Calculated properties

Within r²SCAN+rVV10, a C atom (in C6H18N3Ta; bonded to 3 H and N; one of 6 alike) of the adsorbed product of the step O-H* + O-Ta(NMe2)4* → (O)2Ta(NMe2)3* + HNMe2 (earlier: Ta(NMe2)5 binds at O-H and loses NMe2 as HNMe2) on am-InGaZnO₄ with a surface OH concentration of 6.9 per nm² (coverage = 0.86/nm2) (remark: one small patch, and a learned potential made the glass; the surface is metastable, as it has a lower form; the product may have lower forms) is found to have a shortest bond length C-H of 1.09 Å, a longest bond length C-H of 1.10 Å, a bond length C-N of 1.46 Å and a height above the adsorbate-free surface's top heavy atom of 3.6 Å.

Within ωB97M-V//r²SCAN+rVV10, the reaction Al(CF3COO)2* + F* + CF3COOH(g) → Al(CF3COO)3* + HF(g) at a top Al atom (originally bonded to 3 F and 3 O) on fluorinated α-phase Al₂O₃(0001) with 10.2 F per square nanometre (after surface restructuring, in a cell of 1.37 nm²) (remark: not checked against measurements; a state may be metastable; the surface has many rebuilt forms, and lower ones may exist) is found to have a reaction energy of the ligand's uptake of 0.07 eV.

a single Si adatom on the Au(100) surface was studied in r²SCAN+rVV10 (remark: this method missed its lab check on barriers), where its hopping diffusion barrier in the easiest direction equals 1.063 eV.

Sc on Zr's site next to Ti on Zr's site in monoclinic ZrO2 (space group P21/c) (charge 0, spin 1/2, about C1 symmetry, nucleus: Ti with 7 O at 1.81 to 2.44 Å, part of the defect, 4.21 Å from the atom with the most spin) was studied in HSE (remark: a lower, rearranged state exists), where its net spin on the atom (in its Voronoi cell) equals -0.001 electrons and its net d spin on the atom (in its PAW sphere) equals -0.001 electrons.

Within r²SCAN on HSE06 geometries, the Zr_{Si}–Liᵢ complex in quartz (silica) (space group P3₂21) (charge 0, spin 1/2, about C2 symmetry, nucleus: O with 1 Si at 1.58 Å, 1 Li at 1.82 Å and 1 Zr at 2.08 Å, 2.08 Å from the atom with the most spin, mean of 2 alike) is found to have a quadrupole coupling eQVzz/h of ¹⁷O of -2.67 MHz and a net spin on the atom (in its Voronoi cell) of 0.060 electrons.

One impact of a neutral 50 eV Ar atom on clean monoclinic HfO₂(1̄11) surface (incident at 75° from the normal, on a line that passes 0.52 Å from O at the top and 1.84 Å from Hf 0.9 Å below the top, slab at 0 K) was studied in r²SCAN molecular dynamics (remark: not checked against measurements; one trajectory, not a mean), where its kinetic energy of the reflected Ar equals 21.63 eV, its share of its energy that the reflected Ar keeps equals 43.3 %, its exit angle of the reflected Ar (from the normal) equals 62 degrees and its scattering angle of the reflected Ar (from its incident direction) equals 43 degrees.

Within harmonic transition-state theory on r²SCAN+rVV10//rev-vdW-DF2, the reaction Cu(P(CH3)3)(Cp)* + H* → Cu(P(CH3)3)* + CpH* on Al/Cu-terminated θ-CuAl2(101) (remark: the same calculation in rev-vdW-DF2 missed its lab check on barriers; a bond is so stretched that an adsorbate may be little more than its pieces; only an estimate, as no saddle converged) is found to have a log10 of the forward rate constant in s⁻¹ (200 °C, per site at unit coverages) of 4.4, a log10 of the forward rate constant in s⁻¹ (300 °C, per site at unit coverages) of 5.8 and a log10 of the forward rate constant in s⁻¹ (400 °C, per site at unit coverages) of 6.9.

an MFM capacitor at V = 0 (film: Pca21 Hf₀.₅Zr₀.₅O₂ (001), both electrodes: W (110)) (N = 8 cation planes, ordered solid solution, bcc W coherently strained to the film, abrupt single-domain slab, P measured from cubic Fm-3m fluorite, one monolayer of Mo in place of the top electrode's first plane, polarized toward the top interface) was studied in TASK on r²SCAN+rVV10 geometries (remark: not checked against measurements), where its out-of-plane electric field in the film (negative if it opposes the polarization) equals 0.5 MV/cm.

Within PBEsol ΔSCF on r²SCAN+rVV10 geometries, a Si atom (bonded to 4 Cl, and to N of the surface) of intact adsorbed SiCl4 on NH₂- and H-passivated Si(100)-2×1 (one of each per dimer, NH₂ lining one side of the row and H the other) (coverage = 0.85/nm2) (remark: its lab check passed, but had no case like this; less sure, as electrons probably drifted into a level that the hole pulls down) is found to have a core-level Si 2p3/2 binding energy (from the vacuum level of the adsorbate-free surface, calibrated to one measured line) of 107.27 eV and a core-level Si 2p3/2 binding-energy shift (relative to the substrate's own line) of 3.89 eV.

The point defect Nb_{Al} in Al₇InN₈ (space group Cm) (ordered alloy, Wyckoff position 4b, coordinated by 4 N at an average distance of 1.90 Å) was studied in DD-RSH-CAM (remark: a charge may not be stable), where its lowest stable charge equals -1 e.

Within LAK on r²SCAN geometries, an O atom (bonded to 2 In, 1 Ga and 1 Zn; 3.72 Å from the defect) at an O vacancy holding two H (charge +2; as one H on metal and a hydroxyl; the missing O was bonded to 3 In and 1 Zn; nearest metals In at 2.1 Å, In at 2.3 Å, Zn at 2.3 Å, In at 2.6 Å and Ga at 3.3 Å) in amorphous In-Ga-Zn oxide (In:Ga:Zn = 4:1:1) (remark: such values missed their lab check; a learned potential made the glass) is found to have a quadrupole coupling C_Q of ¹⁷O of 1.75 MHz.

Ti on Al's site in InAl3P4 (space group P-43m) (an ordered alloy, with the pure elements as reservoirs) was studied in HSE (remark: a hybrid suits this metal reservoir poorly; not checked against measurements), where its formation energy with Fermi level in mid gap equals 0.45 eV, its most stable charge with Fermi level in mid gap equals 0.00 e, its formation energy with Fermi level at valence band top (charge +1) equals -0.36 eV, its formation energy with Fermi level at valence band top (charge 0) equals 0.45 eV and its formation energy with Fermi level at valence band top (charge -1) equals 2.43 eV.

Within HISS, interstitial B near the interface of SiO2 on Si3N4 (1.1 Å into the amorphous Si3N4 from interface 2, bonded to 1 N + 2 O at charge +3, bonded to 1 N + 1 O + 1 Si at charge -1, Fermi level at the VBM of amorphous Si3N4, against α-rhombohedral B) (remark: one site in one model; includes a wider rearrangement of the stack; not checked against measurements) is found to have a formation energy (charge 0) of 3.21 eV.

Random substitution of scandium by titanium in scandium trialuminide (space group Pm3̄m) (Sc-site fraction 12%, overall site fraction 2.9/100) was studied in GGA-PBEsol, where its density of states at the Fermi level equals 0.33 states/(eV atom).

The As_{Ga}–Ga_{As} complex in zinc-blende gallium arsenide (charge -1, spin 1/2, about C3v symmetry, nucleus: Ga with 4 As at 2.45 to 2.46 Å, 6.11 Å from the atom with the most spin, mean of 6 alike) was studied in r²SCAN on HSE06 geometries (remark: this charge is never the stable one), where its net spin on the atom (in its Voronoi cell) equals 0.010 electrons.

A substrate-free layer, 4.96 nm thick, parallel to the (010) plane of titanium disilicide (space group Cmcm) (slab of 36 atomic layers cleaved to leave Si 1.99 Å above the underlying Ti plane on each face) was studied in r²SCAN, where its density of states at the Fermi level equals 0.297 states/(eV atom).

Within rev-vdW-DF2, the band of the bend of SiH bonded to two Ge and Si (the lower in wavenumber of 2 such; one mode per cell) at the reacting site after the step BH3(g) → BH2* + H* (at the two atoms of one dimer (bare Si and bare Si)) on bare Si₀.₂₅Ge₀.₇₅(001)-2×1 (slab model with a cell area of 2.5 nm²) (remark: not checked against measurements; the product may have lower forms) is found to have an infrared intensity (per cell, field normal to the surface) of 0.2 km/mol.

Within r²SCAN on HSE06 geometries, the Ga_{In}–Ga_{In} complex in bixbyite indium(III) oxide (space group Ia3̄) (charge +1, spin 1/2, on the In site with 6 O at a mean 2.18 Å and the In site with 6 O at a mean 2.19 Å, about C1 symmetry, nucleus: In with 6 O at 2.13 to 2.21 Å, 2.19 Å from the atom with the most spin) is found to have a quadrupole coupling eQVzz/h of ¹¹⁵In of -86.1 MHz and a net spin on the atom (in its Voronoi cell) of -0.009 electrons.

Rh on Mg's site in MgO (space group Fm-3m) (charge -1, spin 1, about Oh symmetry, nucleus: Mg with 6 O at 1.97 to 2.12 Å, 4.25 Å from the atom with the most spin, mean of 6 alike) was studied in DD-PBE0 on HSE06 geometries, where its quadrupole coupling eQVzz/h of ²⁵Mg equals -7.01 MHz and its net spin on the atom (in its Voronoi cell) equals 0.005 electrons.

A Zr atom (bonded to 6 O at 2.08 to 2.22 Å and 1 H at 2.15 Å; bonded to the added H; 4.8 Å into the amorphous ZrO2 from the interface) at interstitial H (charge -1; 4.0 Å into the amorphous ZrO2 from the interface) in a stack of a-ZrO₂ on a-Al₂O₃ was studied in HSE06 ΔSCF (remark: atoms' shifts narrowly missed their lab check; one small model of the interface; includes a wider rearrangement of the stack), where its core-level Zr 3d binding-energy shift (relative to the mean line inside the amorphous ZrO2 without the defect) equals -0.24 eV.

The etch step NF3(g) → 2 F (each on 1 Ti) + NF (on 1 O), with the surface's Ti-O parted (NF3 breaking its N-F bond) on uncovered (110) surface of TiO₂ in the rutile structure (in-plane supercell area: 1.15 nm2) was studied in r²SCAN+rVV10 (remark: not checked against measurements; sensitive to the slab's thickness), where its adsorption energy before reaction (negative if bound) equals -0.50 eV and its reaction energy (from the separated reactants to the product) equals -3.83 eV.

Within DD-RSH-CAM, the point defect Sn_{Nb} in ζ-niobium(V) oxide (remark: this method missed its lab check on levels) is found to have a classical barrier to nonradiative capture (electron capture at charge 0) of 0.25 eV.

Within TASK on r²SCAN geometries, Se-doped 3C-SiC (F-43m, 7.6×10²⁰ cm⁻³, 1.56% of C sites substituted) (periodic dopants in the neutral charge state, lattice vectors of the r2SCAN-relaxed undoped host, spin-orbit effects omitted) (remark: not checked against measurements) is found to have a Fermi level above the conduction band edge (undoped host with as many electrons in jellium) of 0.691 eV.

Within HSE, the Sn_{Ga}–V_{N} complex in wurtzite gallium nitride (most stable geometry for each charge state) (remark: not checked against measurements) is found to have a lowest principal value of the elastic dipole (positive if it expands the crystal) (charge +2, Fermi level at the valence band top) of 5.6 eV, a middle principal value of the elastic dipole (positive if it expands the crystal) (charge +2, Fermi level at the valence band top) of 8.9 eV and a highest principal value of the elastic dipole (positive if it expands the crystal) (charge +2, Fermi level at the valence band top) of 11.4 eV.